Task: estimate the VASP (PBE-D3) result for SiGeO4-STF at T = 375 K and P = 6 bar (10% SF6 in N2, desorption at 0.02 bar).
Answer: working capacity 0.266 mmol/g and fraction desorbed 36.6 %

Q: What does DFT (r2SCAN) give for Cu3PS4 (Pmn2_1)?
A: The magnetic moment is 0.00 μB per atom.

Task: estimate the HSE06+D3 result for KLiNb2O6 (P4mm).
Answer: V/N 12.4 Å³ per atom

Q: What does PET-MAD, on a structure that it relaxed and DFT didn't give for the (001) surface of Sr3NiCu2 (C2/m)?
A: The adsorption energy of atomic hydrogen with the structure optimized and evaluated by a machine-learning potential is -0.54 eV, the adsorption energy of atomic nitrogen with the structure optimized and evaluated by a machine-learning potential is -0.63 eV and the MLIP adsorption energy difference (H minus N) at MLIP-optimized geometries is 0.09 eV.

Q: What does PBE barriers and bonds in kinetic Monte Carlo give for Cu on Pd(100), at 310 K and 0.05 ML/s?
A: The log₁₀(N_isl/cm⁻²) is 13.29 and the proportion of seed left uncovered after 1 monolayers is 0.507 %.

Task: estimate the r2SCAN+rVV10 result for ThSnSe3 (Pnma).
Answer: V/N 28.1 Å³ per atom

Q: What does DFT (PBE) give for LaIr(331) (Fm-3m) (remark: perhaps lowered by a distortion)?
A: The surface energy is 0.58 J/m2.

Task: estimate the PET-MAD (on structures that it relaxed, not DFT) result for VCr3B4(110) (Cm).
Answer: activation energy for dissociative chemisorption of H2O(g) (ML potential energies and geometries) 0.05 eV and energy barrier for H2O(ads) dissociation from a machine learning force field (MLFF), with structures optimised by the same model 0.86 eV

Q: What does DFT (r2SCAN) give for Sr3Be4N4Te (P4/nbm)?
A: The V/N is 15.1 Å³ per atom.

When Cu2Sb (P4/nmm) is measured, the density is 8.42 g/cm³ (cuprostibite, calculated from cell, natural mineral, X-ray).
Task: estimate the DFT (r2SCAN) result for Cu2Sb (P4/nmm).
Answer: density 8.53 g/cm3, energy relative to competing phases 31 meV atom⁻¹, cohesive energy 3.41 eV per atom and total DOS at the Fermi energy 0.27 per eV per atom

Q: What does DD-r2SCANH give for NaAlH4 (I4_1/a)?
A: The DD-r²SCANH direct–fundamental gap difference E_g,dir − E_g is 0.16 eV.

Q: What does DFT (r2SCAN) give for LaCuSi(0001) (P6_3/mmc)?
A: The surface energy is 1.40 J/m2.

Task: estimate the DFT (r2SCAN) result for half-Heusler LiMgSb.
Answer: formation energy from the elements -0.70 eV per atom

Task: estimate the hybrid DFT (HSE06) result for Hf2N2Po (C2/c).
Answer: calculated direct gap E_g^dir 1.56 eV

Q: What does HSE (33% exact exchange) give for zinc-doped CuAlS2 with a dopant concentration of 10^15 cm⁻³, grown at 500 °C with anion and copper shares of 1 and 1 respectively?
A: The acceptor level above the valence band maximum is 0.292 eV.

Task: estimate the r2SCAN+rVV10 result for CsCu4Sb2(0001) (P6_3/mmc) (alternate slab termination).
Answer: surface energy 0.69 J/m2

Q: What does band alignment in G0W0 (on r2SCAN's bands) give for TlSbF8(1-10) (P-1)?
A: The E_vac − E_VBM at the G0W0 level is 12.48 eV and the depth of the G0W0 conduction band minimum below the vacuum level at the most stable surface is 5.65 eV.

Task: estimate the DFT (PBE) result for YOs3B2(11-20) (P6/mmm).
Answer: surface energy 2.43 J/m2

Q: What does DFT (PBEsol) give for the Pt/Co1/Re1/Ag1 stack under −0.8% strain?
A: The energy cost of straining the magnet and cap is 0.844 J/m2.

When CaYAlO4 (phase not stated) is measured, the static permittivity is 20 (77 K, at 5 GHz).
Q: What does DFT (r2SCAN) give for CaYAlO4 (I4mm)?
A: The static k value is 23.7.

Q: What does DFT (PBE) give for IrPtSn2 (P-3m1)?
A: The V/N is 20.4 Å³ per atom.

Q: What does DFT (r2SCAN) give for ZrCoGe (Pnma)?
A: The density is 7.90 g/cm3, the energy relative to competing phases is -54 meV atom⁻¹, the cohesive energy is 5.45 eV per atom and the total DOS at the Fermi energy is 0.64 per eV per atom.

Task: estimate the DFT (PBE) result for LiPt2(0001) (P6_3/mmc).
Answer: work function φ 5.75 eV

Q: What does DFT (r2SCAN) give for ThRu2P2 (I4/mmm)?
A: The density is 9.70 g/cm3, the energy relative to competing phases is 58 meV atom⁻¹, the cohesive energy is 6.14 eV per atom and the total DOS at the Fermi energy is 0.49 per eV per atom.